Calculated properties

Q: What does DFT-r2SCAN give for an unsupported 3.08-nm-thick nanosheet with (100) faces, made of Ag [No. 225] (decomposed using atomic-sphere projections, conduction along [011] at 300 K, film of 15 atomic planes)?
A: The ballistic conductance projected onto layer 1 from the top, normalized to the total is 5.9 %, the ballistic conductance projected onto layer 2 from the top, normalized to the total is 6.3 %, the ballistic conductance projected onto layer 3 from the top, normalized to the total is 6.9 %, the ballistic conductance projected onto layer 4 from the top, normalized to the total is 6.8 %, the ballistic conductance projected onto layer 5 from the top, normalized to the total is 6.9 % and the ballistic conductance projected onto layer 6 from the top, normalized to the total is 6.9 %.

Q: What does scalar-relativistic r²SCAN give for a two-atom system of uncharged Ba and Ir in free space (spin treatment: unrestricted, state: lowest found) (remark: spin-contaminated, so the true ground state's may differ)?
A: The twice the total spin projection (2S_z) at 0.9 Å is 1.

Task: estimate the B2GP-PLYP-D3(BJ)//ωB97X-D3(BJ) result for the gas-phase dissociative ionization e⁻ + Ge(OMe)4 → Ge(OMe)3⁺ + OCH3 + 2 e⁻ (remark: not checked against measurements).
Answer: reaction threshold energy from thermochemistry at 0 K 10.89 eV

Task: estimate the ωB97M-V//ωB97X-D3(BJ) result for gaseous BiPh2⁺ (cation of: diphenylbismuth).
Answer: multiplicity of the electronic ground state 1

Q: What does r²SCAN-D4//ωB97X-D3(BJ) give for the electron-attachment-induced cleavage of vapor-phase CF₃OH into neutral CF₂OH and the atomic fluorine anion (parent molecule: trifluoromethanol) (remark: not checked against measurements)?
A: The reaction threshold energy from thermochemistry at 0 K is 2.02 eV.

Task: estimate the ωB97M-V//PBE0-D3(BJ) in PySCF result for the gas-phase reaction SiCl4 + H2O → SiCl3(OH) + HCl.
Answer: ΔH_rxn at 298 K -21.0 kJ mol⁻¹

Q: What does DFT-r2SCAN give for a Zn atom (neighbours O at 1.96, 1.99, 2.08 and 2.32 Å; nearest metal Ga at 2.78 Å; 1.64 Å from the defect) at an O vacancy (charge +1; the missing O was bonded to 2 Ga and 1 Zn; nearest metals Zn at 1.6 Å, Ga at 1.7 Å, Ga at 2.7 Å, Ga at 3.2 Å and Ga at 3.5 Å) in Ga-Zn-O in the amorphous phase (Ga:Zn at. ratio 2:1) (remark: a learned potential made the glass; this form is never the stable one in HSE06)?
A: The local s spin magnetization inside the PAW sphere is 0.029 electrons, the p-electron spin moment of the atom within its PAW sphere is 0.039 electrons and the on-site d spin population (PAW sphere) is 0.013 electrons.

Q: What does scalar-relativistic PBE0 give for a two-atom system of uncharged V and Zn in free space (lowest state found, E(AB) − E(A) − E(B)) (remark: not checked against measurements)?
A: The interatomic potential at 1.2 Å is 36.34 eV, the interatomic potential at 1.3 Å is 24.07 eV, the interatomic potential at 1.4 Å is 16.21 eV, the interatomic potential at 1.5 Å is 11.01 eV, the interatomic potential at 1.6 Å is 7.495 eV and the interatomic potential at 1.8 Å is 3.409 eV.

Task: estimate the r²SCAN+rVV10//rev-vdW-DF2 result for the reaction CHNC(CH3)NC* + O* → CNC(CH3)NC* + OH* on Ru(10-15) (remark: the same calculation in rev-vdW-DF2 missed its lab check).
Answer: ΔE‡ from the separately adsorbed reactants 1.70 eV

Q: What does harmonic transition-state theory on rev-vdW-DF2 give for the reaction cyclo[CCCHCHCH]* → CCHCHCHC* on Si-terminated TaSi2(10-12) (remark: this method missed its lab check on barriers)?
A: The log10 of the reverse rate coefficient in s⁻¹ at 300 °C is 3.8.

Task: estimate the r²SCAN with a full core hole result for an O atom (neighbours In at 2.04 Å (which has 5 O), In at 2.08 Å (6 O), In at 2.09 Å (5 O)) in a-In–Ga–Zn–O with cation ratio In:Ga:Zn = 10:1:1 (defect-free quenched configuration #4, spectral broadening 1 eV, measured ZnO peak used as the energy calibration standard) (remark: such values missed their lab check; a learned potential made the glass).
Answer: rising-edge energy at 0.25 Mb in the O K-edge absorption spectrum 531.39 eV, normalized first moment of the O K-edge XAS spectrum over 528–548 eV 538.75 eV, X-ray absorption peak energy Ep (O K edge, 1st of 5 peaks) 533.1 eV, O K-edge NEXAFS peak energy (2nd peak out of 5) 535.2 eV, E_peak (O K-edge absorption, peak 3 of 5) 538.4 eV and position of the 4th of 5 absorption peaks at the O K edge 540.8 eV

Q: What does optB88-vdW//rev-vdW-DF2 give for CH₃NHC* dissociation to CH₃NC* + H* at the (111) surface of nickel (remark: the same calculation in rev-vdW-DF2 missed its lab check)?
A: The activation energy from the adsorbed reactant is 1.35 eV.

Q: What does r²SCAN+rVV10 give for the reaction [C2H5O]* + HfCl4 → Cl* + [C2H5O]HfCl3 at a full inhibitor layer of ethanol (bound by EtOH → C2H5O* + ½ H2; 6.7 per nm²) on TiN(100) (clean surface) (in-plane cell area 1.78 nm²) (remark: not checked against measurements; in the adsorbed product the ligand only bridges to the surface)?
A: The reaction energy from the separated reactants to the adsorbed products is 0.46 eV.

Task: estimate the ωB97X-D3(BJ) result for the product complex (PC) for the ligand exchange HfF₄(g) + AlCl₃(g) → HfClF₃(g) + AlCl₂F(g) (in the singlet electronic state).
Answer: r(Al–F) for the bond made in the reaction 1.78 Å and Mayer bond order of the Al–F bond formed in the reaction 0.67

Q: What does HSE06 on r²SCAN geometries give for a Ga atom (bonded to 5 O; to 4 O without the defect; 2.55 Å from the defect) at an O vacancy holding two H (charge +2; as one H on metal and a hydroxyl; the missing O was bonded to 1 In, 2 Ga and 1 Zn; nearest metals Ga at 1.7 Å, Ga at 2.2 Å, In at 2.4 Å, Zn at 2.5 Å and Zn at 3.6 Å) in amorphous In-Ga-Zn oxide (In:Ga:Zn = 1:2:1) (remark: such values missed their lab check; a learned potential made the glass)?
A: The quadrupole interaction constant C_Q of the ⁷¹Ga nucleus is -14.1 MHz.

Task: estimate the harmonic transition-state theory on rev-vdW-DF2 result for CH₃C(O)CC(CH)O* dissociation to CH₂C(O)CC(CH)O* + H* at the (211) surface of iridium (remark: this method missed its lab check on barriers).
Answer: base-10 logarithm of the forward reaction rate constant in s⁻¹ at 200 °C 6.0, base-10 logarithm of the forward reaction rate constant in s⁻¹ at 300 °C 7.1, base-10 logarithm of the forward reaction rate constant in s⁻¹ at 400 °C 7.8 and base-10 logarithm of the per-site reverse rate constant in s⁻¹ at 300 °C and unit coverages 2.9

Q: What does r²SCAN+rVV10 give for a slab model of the monoclinic Hf₀.₅Zr₀.₅O₂ (001) surface (P21/c, free-standing, 6 cation layers) (27 Å² in-plane cell with alternate Hf and Zr layers, 1 O removed and 1 NH substituted at each of the two surfaces) (remark: not checked against measurements; sensitive to the arrangement of H)?
A: The average bond length of 4-fold coordinated O at the surface with the lower vacuum level is 2.23 Å and the mean Bader charge on O atoms coordinated by 4 cations on the lower-vacuum-level face is -1.37 e.

Q: What does DFT-HSE06 give for interstitial Mg in tetragonal PbTiO3 [P4mm] (with the pure elements as reservoirs) (remark: a lower state may be missing; not checked against measurements)?
A: The defect formation energy with EF halfway between the VBM and CBM is -1.24 eV, the thermodynamically stable charge state at EF = E_VBM + Eg/2 is 2 e, the formation energy (charge +2, Fermi level at VBM) is -4.38 eV and the formation energy (charge +1, Fermi level at VBM) is -1.73 eV.

Task: estimate the LAK ΔSCF on r²SCAN geometries result for an O atom (neighbours Ga at 1.84 Å (which has 4 O), Zn at 2.11 Å (4 O), Zn at 2.17 Å (4 O), In at 2.19 Å (5 O)) in a-In–Ga–Zn–O with cation ratio In:Ga:Zn = 1:3:6 (non-defective cell, melt-quench realization 1) (remark: not checked against measurements; a learned potential made the glass).
Answer: core-electron binding energy shift ΔCEBE of O 1s from the O mean in the defect-free film -0.06 eV

Task: estimate the r²SCAN+rVV10 result for the reaction SiHCl3(g) → SiCl3* + H* (dissociative adsorption; SiCl3 goes to the Ge atom and H to the Si atom) at neighbouring atoms of two dimers in one row (bare Si and bare Ge) on 2×1-reconstructed clean Si(001) (in-plane supercell area 2.36 nm²) (remark: the path was followed in a higher electronic state).
Answer: Si-Ge bond length of the newly formed bond in the product 2.36 Å and H-Si bond length of the newly formed bond in the product 1.49 Å

Q: What does ωB97X-D3(BJ) give for gaseous MgI⁺ (singlet, cation of: magnesium monoiodide)?
A: The zero-point energy EZP is 0.026 eV and the harmonic frequency ωe is 413 1/cm.

Task: estimate the DFT-r2SCAN result for CaCd₂ [No. 74] (structure optimized with r2SCAN, axes chosen so that c > b > a).
Answer: Sharvin conductance per unit area through the (111) plane 0.503 ×10¹⁵ S/m²

Task: estimate the G₀W₀@r²SCAN + r²SCAN relaxation energies result for an Ag-on-Al substitution (Ag(Al)) in alpha-Al₂O₃ [No. 167] (remark: less sure for a partly filled d or f shell; the host's gap may be too narrow; not converged with the cell's size; not checked against measurements).
Answer: E(2+/1+) - E_VBM 1.46 eV and E(1−/2−) - E_VBM 4.38 eV

Task: estimate the transition-state theory on HSE06-D3(BJ)//r²SCAN+rVV10 result for the reaction H* + H* → H2(g) (recombinative desorption) at two bonded surface atoms (Ga-H and As-H) on otherwise clean (110)-oriented GaAs surface (in-plane supercell area 1.35 nm²) (remark: r2SCAN+rVV10 missed its lab check on barriers; a higher saddle may lie on the way).
Answer: log10 of the rate coefficient for crossing the barrier, in s⁻¹, at 400 °C 2.8, log10 of the rate coefficient for crossing the barrier, in s⁻¹, at 550 °C 4.7 and log10 of the rate coefficient for crossing the barrier, in s⁻¹, at 700 °C 6.0

Task: estimate the DFT-r2SCAN result for interstitial H (Hᵢ) in diamond-cubic Ge [No. 227] (ground-state configuration along the migration path) (remark: this method missed its lab check).
Answer: lowest eigenvalue of the elastic dipole tensor in charge state -1, with the Fermi level at the VBM (positive for lattice expansion) 1.8 eV, middle principal elastic dipole moment at charge -1, Fermi level at VBM (sign convention: positive expands the crystal) 2.1 eV and largest principal value of the elastic dipole tensor in charge state -1 with the Fermi level at the VBM (positive for lattice expansion) 2.1 eV

Q: What does TASK give for O_i point defect near the interface of a-HfO₂ on a-InGaZnO₄ (layer: amorphous HfO₂, distance from interface 1: 3.9 Å, bonded atoms: 3 Hf + 1 O (charge +2), 3 Hf (charge -2)) (remark: one site in one model; one charge is only metastable; the glass itself may hold the carrier; not converged with the cell's size; the same calculation in HSE06 missed its lab check)?
A: The E(+2/+1) − EV, with EV of amorphous InGaZnO₄ is -0.10 eV.

Task: estimate the r²SCAN ΔSCF on r²SCAN+rVV10 geometries result for an O atom (in Cl3MoO; bonded to Mo) of the adsorbed product of the step O-H* + MoOCl4 → O-MoOCl3* + HCl on hydroxylated monoclinic HfO₂(1̄11) surface (2.3 terminal OH/nm², 2.3 bridging OH/nm²) (areal coverage of 0.76 per square nanometer) (remark: not checked against measurements; the product may have lower forms).
Answer: initial-state contribution to the O 1s core-level shift relative to O bonded to Mo in gas-phase MoOCl₄ -1.87 eV

Task: estimate the one-shot HSE06 on r²SCAN+rVV10 orbitals and geometries result for a slab model of the orthorhombic Pca21 ZrO₂ (011) surface (free-standing, 8 cation layers) (in-plane lattice biaxially strained by +1.5%, c is the polar axis, negative face decorated with H⁺ and positive face with OH⁻, each at 1 per 39 Å²) (remark: not checked against measurements; sensitive to the arrangement of H; the k-mesh can miss a band edge).
Answer: ionisation energy EI on the P+ side 7.71 eV, ionization energy (IE) at the face with negative polarization charge 6.32 eV, E_vac − E_CBM at the positive polar face 2.86 eV, χ (P⁻ surface) 1.47 eV and computed bandgap energy (counting any surface states) 4.84 eV

Task: estimate the LC-ωPBE-D3(BJ)/SMD//B3LYP-D4 with no outer waters result for the addition of one CH₂N₅⁻ ligand to [Cu(H₂O)₄]⁺ in water to form neutral [Cu(CH₂N₅)(H₂O)] with loss of 3 H₂O (ligand, in any protonation state: 5-aminotetrazolate) (remark: the same calculation in ωB97M-V/SMD missed its lab check; the method's mean absolute error on like measurements is 8.8 log units).
Answer: log K for binding at 25 °C 12.4

Q: What does DFT (LDA) give for defective monoclinic Hf₀.₅Zr₀.₅O₂ (P21/c) containing non-charge-compensated O vacancies, 6.25% of O sites (cell and ions relaxed to zero stress, single Hf₁₆Zr₁₆O₆₀ SQS cell) (remark: not checked against measurements)?
A: The min(apc, bpc, cpc) is 5.043 Å, the intermediate-length cell edge in the pseudocubic setting is 5.168 Å and the largest pseudocubic lattice parameter is 5.175 Å.

Task: estimate the LAK on r²SCAN geometries result for an O atom (bonded to 2 In and 1 Ga; 2.21 Å from the defect) at an O vacancy holding two H (charge 0; as two H on metals; the missing O was bonded to 3 In and 1 Zn; nearest metals In at 1.8 Å, Zn at 2.0 Å, In at 2.2 Å, In at 2.6 Å and Ga at 3.5 Å) in a-InGaZnO₄ (remark: such values missed their lab check; a learned potential made the glass; includes a lasting rearrangement of the glass).
Answer: ¹⁷O C_Q 6.06 MHz

Q: What does HSE06 on r²SCAN+rVV10 geometries give for polar orthorhombic (Pca21) ZrO2 with Sn on 6.25% of the cation sites and uncompensated vacancies on 1.56% of the O sites (stress-free, one quasi-random Zr30Sn2O63 cell, uniform polarization reversal through the tetragonal structure) (remark: not checked against measurements)?
A: The energy barrier for polarization reversal is 37.0 meV per formula unit.